Calculated properties

| crystal | space group | case | method | remark | result |
|---|---|---|---|---|---|
| initially clean m-ZrO2(-111) with an adsorbed HF density of 6.8 × 10¹⁴ cm⁻² | - | periodic surface cell, 1.33 nm² in area | HSE06//r2SCAN+rVV10 | a rebuilt layer, which a real surface needn't reach | change in the vacuum level from the unmodified surface, with potentials aligned deep in the slab 0.67 eV |
| gaseous MoCl3(NMe2)2 | - | - | PBE0-D3(BJ) | - | closest Mo-Cl separation between the central atom and its ligands 2.322 Å; maximum centre–ligand Mo–Cl bond distance 2.357 Å; central-atom-to-ligand Mo-N distance 1.887 Å; IAO charge on the central Mo 1.29 e; q_Bader(Mo), central atom 2.12 e |
| bilayer α-In2Se3 with oppositely polarized layers (tetrahedral sides outward) sliding from AbBcA BaCcB into AbBcA CbAaC registry | - | with -2% biaxial strain applied, stacking notation starts at the bottom, capitals mark anions | rev-vdW-DF2 | not checked against measurements; a layer's own planes slip at some shifts, so it may keep its form only by symmetry | unit-cell parameter frozen at the single-layer value for the imposed strain 3.976 Å; electrostatic potential step change (top − bottom, in vacuum) -55.1 mV; switchable 2D polarization (half the absolute change in out-of-plane dipole moment per unit area) 0.244 pC/m |
| (111)-oriented silicon with hydrogen surface termination outside the reaction site | - | band of the Si-H stretch of SiH bonded to three Si (2 modes per cell) at the reacting site before the step SiH2Cl2(g) → SiHCl2* + H* (at two neighbouring top atoms (bare Si and bare Si)), computational cell 1.2 nm² in area | GGA-PBEsol | - | d_avg of the bonds involved in the stretching mode 1.508 Å |
| amorphous indium gallium zinc oxide with an atomic ratio of In:Ga:Zn = 3:1:2 | - | In atom (bonded to 6 O at 2.09 to 2.26 Å), defect-free quenched configuration #2 | r2SCAN with semicore states | such values missed their lab check, which had only other elements; a learned potential made the glass; the sign means little, as η is near 1 | ¹¹⁵In quadrupolar coupling constant C_Q 131 MHz |
| alpha-quartz SiO2 | - | (F_O–Zr_Si) defect complex, charge +1, atom: Zr with 6 O at 1.90 to 2.83 Å, part of the defect | r2SCAN meta-GGA | - | QTAIM atomic charge of Zr in the ground state 2.63 e |
| InGaZnO4 in a low-density amorphous state at 4.75 g/cm³ | - | O atom (bonded to 1 In, 1 Ga and 1 Zn; 3.03 Å from the defect) at an O vacancy (charge 0; the missing O was bonded to 1 In and 2 Ga; nearest metals Ga at 1.5 Å, In at 1.9 Å, Ga at 2.7 Å, Zn at 3.2 Å and Zn at 3.3 Å) | LAK on r2SCAN geometries | such values missed their lab check; a learned potential made the glass | ¹⁷O quadrupolar coupling constant C_Q 4.92 MHz |
| the reaction CHOH* → HCO* + H* on Ru(0001) | - | - | rev-vdW-DF2 | - | stretched O-H bond length in the TS geometry (bond breaking) 1.34 Å; magnitude of the TS imaginary frequency with the slab atoms held fixed 1454 1/cm; net adsorbate charge at the transition state from Bader analysis -0.49 e; ZPE correction to the forward barrier -0.22 eV |
| amorphous HfO2 surface bearing 6.7 OH groups per nm² | - | reaction OH* + BuCCH → C6H9* + H2O (BuCCH = 1-hexyne), supercell area 1.19 nm², p_gas = 10 Pa | transition-state theory on HSE06-D3(BJ)//r2SCAN+rVV10 | not checked against measurements; one patch of a glass that a learned potential made | Arrhenius-form activation energy for release of the gaseous product from the surface at 250 °C 0.72 eV; log10 k_des (k_des in s⁻¹) for the gaseous product at 250 °C 9.7 |
| tetragonal P42/nmc ZrO2 co-doped with Ta on 12.5% of cation sites and N on 6.25% of anion sites | - | fully relaxed, single Zr28Ta4O60N4 SQS | HSE06 on r2SCAN+rVV10 geometries | not checked against measurements | top of the occupied states relative to that of the polar Pca2_1 phase, anion-aligned -0.13 eV; E_CBM − E_CBM(polar Pca21 phase), aligned at the anions 0.33 eV |
| amorphous In-Zn oxide (In:Zn = 1:5) | - | O atom (bonded to 1 In and 3 Zn; 3.55 Å from the defect) at interstitial H (charge -1; as H on metal; nearest metals Zn at 1.7 Å, Zn at 1.7 Å, In at 2.7 Å, In at 3.0 Å and Zn at 3.0 Å) | r2SCAN meta-GGA | such values missed their lab check; a learned potential made the glass; usually not the lowest form at this charge | ¹⁷O quadrupolar coupling constant C_Q -2.48 MHz; EFG asymmetry parameter η 0.17 |
| Br in place of one Si atom in the top plane of the Si-terminated MnP-type RhSi(011) surface | - | shortest axis b, longest axis c | RPBE on rescaled rev-vdW-DF2 geometries | the same calculation in rev-vdW-DF2 missed its lab check on pure metals; reference state: a whole plane shifted sideways, so it may depend on the slab's size | E_seg (vs. equivalent site 4.2 Å deep, negative when this site is preferred) -2.99 eV |
| amorphous In-Zn-O with In:Zn = 1:3 | - | O atom (neighbours Zn at 2.06 Å (which has 3 O), Zn at 2.08 Å (4 O), Zn at 2.09 Å (5 O), In at 2.14 Å (5 O); 2.6 Å from the defect) at an O vacancy holding one H (charge +1; as H on metal; the missing O was bonded to 1 In and 3 Zn; nearest metals Zn at 2.0 Å, Zn at 2.0 Å, In at 2.4 Å, Zn at 2.4 Å and Zn at 3.2 Å) | LAK on r2SCAN geometries | such values missed their lab check; a learned potential made the glass | ¹⁷O quadrupolar coupling constant C_Q 4.79 MHz; EFG asymmetry parameter η 0.54 |
| bare C54 TiSi2(001) surface | - | reaction Ru(tmm)(CO)3 → Ru(tmm)(CO)2* + CO* (Ru(tmm)(CO)3 = tricarbonyl(trimethylenemethane)ruthenium) at a full inhibitor layer of butanethiol (bound by BuSH → C4H9S* + H*; 5.1 per nm²), 1.57 nm² of surface per supercell | r2SCAN+rVV10 | not checked against measurements; a surface atom is drawn up, over an unknown barrier; from a constrained structure, not a true saddle; other bonds change too; the slab has a lower form | energy of the transition state with respect to the separated reactants 3.50 eV; energy barrier with respect to the adsorbed state 3.93 eV; shift of the transition-state energy by the inhibitor, inhibited less uninhibited surface, each at its best site 5.89 eV |
| reaction cyclo[CH(SiI)CHCHCHCH]* → (Cp)* + SiI* on Sc/Si-terminated ScSi(010) (axes c < a < b) | - | - | harmonic transition-state theory on r2SCAN+rVV10//rev-vdW-DF2 | the same calculation in rev-vdW-DF2 missed its lab check on barriers; the program warned about an electronic state; the path may rise further; a lower path, on which other bonds change too, may exist; the barrier may be far too high, as the path may not begin at the reactant's lowest pose; only an estimate, as no saddle converged | log₁₀(k_−1/s⁻¹), reverse step, per site with θ = 1 for each reacting adsorbate, T = 300 °C -14.3 |
| beta-Ga2O3 | C2/m, #12 | W_Ga defect, charge +3, on the Ga site with 6 O at 1.94 to 2.07 Å, atom: O with 1 W at 1.86 Å and 2 Ga at 1.94 to 2.19 Å, 1.9 Å from the defect | r2SCAN meta-GGA | - | QTAIM atomic charge of O in the ground state -1.15 e; change in O Bader charge relative to the perfect crystal 0.15 e |
| RuF4* dissociation into RuF3* and F* on Al-terminated RuAl(100) with 4.7 preadsorbed I atoms per nm² | - | slab area 1.07 × 10⁻¹⁴ cm² per cell | rev-vdW-DF2 | this method missed its lab check on clean surfaces' barriers; the layer rearranges into a higher form than its reference, and a lower one may exist | reaction barrier measured from the adsorbed reactant 0.82 eV; reverse Ea relative to isolated adsorbed products 1.72 eV; change in transition-state energy from the clean surface, with both energies relative to the gas 1.63 eV |
| Σ61 (954)[-111] symmetric tilt grain boundary in fcc Cu | - | - | r2SCAN meta-GGA | a lower structure may exist | shortest Cu–Cu interatomic distance 2.32 Å |
| MoO2Cl2 on O/Mo(321) at an O precoverage of 10.8 atoms/nm² | - | slab area 1.11 × 10⁻¹⁴ cm² per cell | RPBE//rev-vdW-DF2 | the same calculation in rev-vdW-DF2 missed its lab check on clean surfaces; the layer rearranges into a higher form than its reference, and a lower one may exist; an adsorbed state may be short-lived | adsorption energy E_ads (negative = bound) -0.34 eV |
| bond scission of adsorbed CH2 that gives CH* and H* on rhodium (111) | - | - | RPBE//rev-vdW-DF2 | - | reaction barrier measured from the adsorbed reactant 0.07 eV |
| Al4Ca | I4/mmm | - | RPBE + Boltzmann transport | the same calculation in r2SCAN missed its lab check | ρph along the a axis at 295 K 19.4 uOhm cm; ρc(295 K), phonon-limited 53.1 uOhm cm; orientationally averaged phonon-limited resistivity at 295 K 24.6 uOhm cm |
| loss of Br⁻ from SOBr on gas-phase electron attachment to leave neutral SO | - | - | CCSD(T)//ωB97X-D3(BJ) | not checked against measurements | thermochemical reaction threshold ΔE(0 K) -1.54 eV |
| amorphous In-Ga-Zn oxide (In:Ga:Zn = 2:2:1) | - | In atom (bonded to 5 O; 2.63 Å from the defect) at interstitial H (charge -1; as a hydroxyl; nearest metals In at 2.6 Å, In at 2.6 Å, In at 2.8 Å, Zn at 3.1 Å and In at 3.2 Å) | r2SCAN meta-GGA | not checked against measurements; a learned potential made the glass; metals trap two of the electrons, and in HSE06 such forms are almost never as stable as charge +1; includes a lasting rearrangement of the glass; without the cell's charged background, about 0.2 eV higher per unit of positive charge; with the core hole its sign may differ | initial-state In 1s binding energy relative to the average for indium in the defect-free film 0.25 eV; initial-state In 1s core-level shift (CLS) from the same atom's binding energy in the pristine structure 0.19 eV |
| amorphous indium gallium zinc oxide with an atomic ratio of In:Ga:Zn = 10:1:1 | - | O atom (bonded to 4 In at 2.09 to 2.45 Å), defect-free quenched configuration #2 | r2SCAN with semicore states | such values missed their lab check; a learned potential made the glass | ¹⁷O quadrupolar coupling constant C_Q -1.39 MHz |